DFT results

| formula | symmetry | system | theory | remark | result | measured |
|---|---|---|---|---|---|---|
| beta-quartz GeO$_2$ | - | - | LDA | - | formation energy -1.80 eV per atom | GeO2 (hexagonal, P3121): formation enthalpy = -551 kJ/mol (298 K) |
| Ti$_3$Au$_5$ | P4/mmm | - | GAM | doubtful: it includes the strain energy of another functional's geometry | formation energy -0.11 eV per atom | - |
| Nb2W2S7Te | P3m1 | - | r2SCAN+D3(BJ) | - | lattice constant a 3.274 Å; lattice constant c 25.12 Å | - |
| Cs$_3$RbBr$_4$ | I4/mmm | substitutional K on the Rb site, site fraction 1/5 | r²SCAN | - | lattice constant a 7.224 Å; lattice constant c 14.42 Å; mean distance from the doped site to its 6 nearest neighbours 3.489 Å; change in volume per atom -0.438 % | - |
| Ba$_2$BiI | R$\bar{3}$m | - | WC | - | mean electron effective mass 0.38 electron masses | - |
| LaYAuZn | P4mm | neutral antisite Au on the Y sublattice, 32-atom cell, chemical potentials of the pure elements | PBEsol | - | formation energy 0.69 eV | - |
| CoCu$_4$Al$_5$ | C2/m | - | PBEsol | - | density of states within about 0.2 eV of the Fermi level 0.328 states/eV per atom; shear modulus (Hill average) 74.44 GPa; Young's modulus (Hill average) 188.5 GPa; Poisson's ratio (Hill average) 0.266; longitudinal speed of sound in a polycrystal 6.460 km/s; transverse speed of sound in a polycrystal 3.648 km/s | - |
| PbSe$_2$ | I4/mcm | substitutional Hf on the Pb site, site fraction 1/8 | optB88-vdW | doubtful | substitution energy -1.08 eV | - |